{"compound": "BaSrCdAs2 (1 1 0)", "space_group": "Cmc21, no. 36", "system": "thickness t = 8.7 Å", "method": "PBEsol+D3(BJ)", "remark": "doubtful: it includes the strain energy of another functional's geometry", "surface energy per unit area [J/m²]": 1.21}
{"compound": "laurionite-type BaHOCl (0 1 0)", "system": "thickness t = 9.5 Å", "method": "GGA-PBEsol", "electron affinity χ [eV]": 1.11}
{"compound": "SrRhZn", "space_group": "Pnma", "system": "(010) surface, 9.0 Å film", "method": "r²SCAN", "surface energy per unit area [J/m²]": 0.81}
{"compound": "Nd2Cu2Cd (1 1 0)", "space_group": "Cmmm, no. 65", "system": "thickness t = 4.0 Å", "method": "PBEsol+SOC", "highest spin moment of any atom [μB]": 3.293}